Calculated properties

(101)-oriented α-cristobalite SiO2 with a single-silanol surface concentration of 4.9 × 10¹⁴ cm⁻², B atom (in a molecule with no bond to the surface; bonded to 3 O) of intact adsorbed B(OMe)3, coverage 0.61 per nm² by PBEsol ΔSCF on r²SCAN+rVV10 geometries (remark: not checked against measurements) => core-level B 1s binding-energy shift (relative to B bonded to 3 O in gaseous B(OMe)3) 0.77 eV
amorphous gallium zinc oxide with an atomic Ga:Zn ratio of 1:1, O atom (of a hydroxyl; neighbours Ga at 1.90 Å (which has 5 O), Zn at 2.02 Å (4 O); H at 0.973 Å; 0.97 Å from the defect) at interstitial H (charge +1; as a hydroxyl; nearest metals Ga at 2.4 Å, Ga at 2.4 Å, Zn at 2.5 Å, Zn at 2.6 Å and Zn at 2.9 Å) by r²SCAN with half a core hole (remark: such values missed their lab check; a learned potential made the glass) => O K-edge NEXAFS onset shift referenced to the same atom without the defect 1.93 eV, O K-edge NEXAFS centroid shift referenced to the same atom without the defect 0.97 eV
aqueous conversion of [Mg(C6H5O2)(H2O)4]⁺ (octahedral, singlet, ligand bound by 1 phenolic O and 1 phenolic OH, protonated at coordinated phenolic O) to [Mg(C6H5O2)(H2O)3]⁺ (trigonal bipyramidal, singlet, ligand bound by 1 phenolic O and 1 phenolic OH, protonated at coordinated phenolic O), balanced by liquid water; ligand, in any protonation state: catecholate by ωB97M-V/SMD//B3LYP-D4 with no outer waters (remark: not checked against measurements) => standard-state Gibbs free energy change (25 °C) 15.0 kJ mol⁻¹
pristine RuAl(110), ordered monolayer of the phosphonic acid C2H7O3P (R-PO(OH)2 → RPO3H* + ½ H2, R = ethyl), 3.19 molecules per nm², 2 per cell by BEEF-vdW on rev-vdW-DF2 geometries (remark: not checked against measurements; r2SCAN+rVV10's magnetism here may be an artefact) => average reaction energy per adsorbate (uncoated surface and gas as reference, negative = favourable) -1.67 eV, work function of the unfunctionalized surface 4.91 eV
Si-N scission by HF with HCl (aqueous, SiCN modeled as the cluster Si(CH3)2(NH2)-NHSiH3), 3 further explicit waters, etchant at 1 mol/L, its parts already together, associative path by ωB97M-V/C-PCM//B3LYP-D4 (remark: this method missed its lab check; the vibrations don't confirm a saddle) => Gibbs free energy of TS3 (Si-N bond cleavage) relative to the separated reactants at 25 °C -67.1 kJ mol⁻¹
tetragonal Al2SbAs (P-4m2), Pb dopant on an Al site (Pb_Al), an ordered alloy by r²SCAN+rVV10 with HSE06 band edges (remark: spin-orbit coupling matters here, and is left out; this method missed its lab check) => (0/+1) charge transition level above the VBM 1.01 eV, (0/+1) charge transition level below the CBM 0.32 eV
tetragonal (P42/nmc) Hf0.5Zr0.5O2 with Sc on 3.12% of the cation sites and H on 1.56% of the anion sites, stress-free, one quasi-random Zr16Hf15ScO63H cell by r²SCAN+rVV10 (remark: this method missed its lab check; functionals disagree widely) => orientationally averaged static dielectric constant, clamped cell 57.2, lowest principal static dielectric constant at constant strain 17.9, median principal value of the static relative permittivity tensor, constant strain 74.6, largest principal static dielectric constant at fixed strain 79.0
GeSe2 with an amorphous structure, one NH3 molecule, at one cell's bottleneck, centred 2 Å from the nearest atom of the undisturbed glass, closest contact H to Se 2.40 Å by transition-state theory on r²SCAN+rVV10 (remark: not checked against measurements; a learned potential made the glass; a lower path may be missing; the top is approximate, as no saddle converged; uncertain by an order of magnitude or more; a real film may be far more permeable) => base-10 logarithm of the gas permeability of that cell in mol/(m·s·Pa) at 200 °C in the dilute limit -19.5, base-10 logarithm of the gas permeability of that cell in mol/(m·s·Pa) at 400 °C in the dilute limit -18.3
reaction of H3PO4 with Si(OSiH3)F2–OSiH3 (model compound for SiO2) that cleaves the Si–O linkage in aqueous solution, 1 further explicit water, etchant at 1 mol/L, an alternative to the lowest path found, associative path by ωB97M-V/SMD//B3LYP-D4 (remark: this method missed its lab check) => Δ‡G at 25 °C (greatest increase from the reactants or any preceding local minimum) 62.6 kJ mol⁻¹
SiH2I2* dissociation to SiH2I* + I* on the (112) face of Si-terminated tetragonal MoSi2 carrying 9.7 CO per nm², 1.24 nm² cell by rev-vdW-DF2 (remark: this method missed its lab check on clean surfaces' barriers; the surface itself rearranges; the layer rearranges into a lower form than its reference; an adsorbed state may be short-lived; the layer has a lower arrangement that the search missed; the barrier may be too high, as the path starts above the reactants' lowest state; counts from the reactant's rearranged layer; the top may be too high, as its layer is in a higher form than the reactant's; may include a further rebuilding of the surface) => activation energy from the adsorbed reactant 2.08 eV
Ga-site-doped GaSb (F-43m) with 2.7×10²⁰ Mg atoms per cm³ (1.56% of that sublattice), periodic array of neutral dopants, at the undoped r2SCAN+rVV10 lattice, no spin-orbit coupling by DFT (r2SCAN) (remark: the same calculation in HSE06 missed its lab check) => shift of the absorption onset to higher energy on adding as many holes to the rigid bands of the undoped host 0.307 eV, optical effective mass of the undoped host at the same hole concentration in the rigid-band approximation 0.304 mₑ, bare plasma energy for the same number of holes in the rigid bands of the undoped host 1.12 eV
hydroxylated monoclinic HfO2(-111) surface (2.3 terminal OH/nm², 2.3 bridging OH/nm²), surface Hf atom (bonded to 6 O, and to N of the adsorbate; 1.5 Å below the adsorbate-free surface's top heavy atom; one of 2 alike) beside intact adsorbed Al(NMe2)3, coverage 0.76 per nm² by r²SCAN ΔSCF on r²SCAN+rVV10 geometries (remark: its lab check passed, but had no case like this; less sure for a transition metal in a compound) => initial-state contribution to the substrate-referenced hafnium 4f7/2 binding-energy shift -0.01 eV
cubic ZnS (F-43m) doped with Br on 6.25% of the S sites (1.6×10²¹ cm⁻³), periodic array of neutral dopants, at the undoped r2SCAN lattice, no spin-orbit coupling by HSE06 on r²SCAN geometries (remark: this method missed its lab check; the sampled k-points may miss some valleys) => conduction-electron optical mass m_opt 0.454 mₑ, unscreened Drude plasma energy 2.20 eV
MeOH adsorbed on Pt(111), with a quarter layer of O in fcc hollows (2×2), coverage 0.94 per nm², intact by r²SCAN+rVV10 (remark: not checked against measurements) => energy of adsorption, negative when adsorption is favorable -0.78 eV
m-ZrO2, Cl dopant on an O site neighboring a Ta dopant on a Zr site (Cl_O–Ta_Zr), charge 0, spin 1, on the O site with 3 Zr at a mean 2.09 Å, about C1 symmetry, nucleus: Cl with 1 Ta at 2.36 Å, 2 Zr at 2.44 to 2.61 Å and 3 O at 2.65 to 2.71 Å, part of the defect, 2.36 Å from the atom with the most spin by DD-PBE0 on HSE06 geometries (remark: the isotropic part lacks core polarization) => ³⁵Cl isotropic hyperfine coupling constant -3.09 MHz, anisotropic ³⁵Cl hyperfine parameter b (A∥ = a + 2b) -0.90 MHz
beta-Si3N4, N vacancy neighboring the H interstitial (V_N–H_i), on the N site with 3 Si neighbours at a mean 1.73 Å, net spin 1 μB at charge +1 and 0 μB at charge 0, in a metastable form at charge 0 by DD-r²SCAN (remark: one charge is never the lowest (negative U); a lower electronic state was found; such values missed their lab check) => PL FWHM (0 K, electron capture, initial charge +1) 0.63 eV, emission linewidth at 0 K for hole capture by the 0 charge state 0.63 eV
cubic GaAs, O dopant on an As site neighboring a Se dopant on an As site (O_As–Se_As), charge +1, spin 1/2, about Cs symmetry, nucleus: O with 3 Ga at 2.01 to 2.02 Å, part of the defect, 2.98 Å from the atom with the most spin by DD-PBE0 on HSE06 geometries (remark: this charge is never the stable one) => isotropic hyperfine parameter a for ¹⁷O -103 MHz, ¹⁷O anisotropic hfi parameter (A∥ − a)/2 -7.17 MHz, ¹⁷O quadrupole coupling constant 6.59 MHz, spin density integrated over the atom's Voronoi cell 0.083 electrons
gas-phase proton-transfer reaction Ga(C2H5)(OH)2 + H2O → Ga(OH)3 + C2H6 by PW6B95-D3(BJ)//ωB97X-D3(BJ) => 298 K reaction enthalpy -63.7 kJ mol⁻¹
amorphous In-Ga oxide (In:Ga = 2:1), O atom (bonded to 3 In and 1 Ga; 3.17 Å from the defect) at an O vacancy (charge 0; the missing O was bonded to 2 In and 1 Ga; nearest metals Ga at 1.5 Å, In at 1.9 Å, In at 2.4 Å, In at 3.2 Å and Ga at 3.3 Å) by DFT (r2SCAN) (remark: such values missed their lab check; a learned potential made the glass) => nuclear quadrupole coupling constant C_Q of ¹⁷O 1.75 MHz, η (EFG) 0.60
adsorbate-free Pd (111) facet, S atom (bonded to H and C, and to 2 Pd of the surface) of intact adsorbed EtSH, coverage 0.95 per nm² by r²SCAN ΔSCF on r²SCAN+rVV10 geometries (remark: not checked against measurements) => core-level S 2p3/2 binding-energy shift (relative to S bonded to H and C in gaseous EtSH, after adding the adsorbate-free surface's work function) -0.22 eV, initial-state part of the S 2p3/2 shift (relative to S bonded to H and C in gaseous EtSH, after adding the adsorbate-free surface's work function) 3.26 eV, final-state (screening) part of the S 2p3/2 shift (relative to S bonded to H and C in gaseous EtSH, after adding the adsorbate-free surface's work function) -3.48 eV
reaction Ta(NH2)Cp2* → TaCp2* + NH2* on N-terminated ε-TaN(10-11) by r²SCAN+rVV10//rev-vdW-DF2 (remark: the same calculation in rev-vdW-DF2 missed its lab check) => activation energy from the adsorbed reactant 0.47 eV
YAG (Y3Al5O12) (Ia-3d), Ir on Y's site by G0W0@r²SCAN + r²SCAN relaxation energies (remark: spin-orbit coupling matters here, and is left out; less sure for a partly filled d or f shell; an unsure finite-size correction; the carriers may be the host's own; a charge may not be stable; the host's gap may be too narrow; not converged with the cell's size; not checked against measurements) => (+2/+3) charge transition level above the VBM 0.63 eV
atomic H adsorbed on Al/Co-terminated CoAl(110) precovered with 5.5 AlCl per nm², 0.91 nm² cell by optB88-vdW//rev-vdW-DF2 (remark: the same calculation in rev-vdW-DF2 missed its lab check on clean surfaces) => ΔE_f (vs. H2(g)) -0.61 eV, change in E_ads with respect to the pristine surface (positive = less strongly bound) 0.07 eV
reaction Rh(acac)* + H* → Rh* + Hacac* on Rh(100), Hacac: acetylacetone (enol), acac: acetylacetonate by optB88-vdW//rev-vdW-DF2 (remark: this method puts whole depositions too far uphill) => Δ_rE for separately adsorbed species 0.05 eV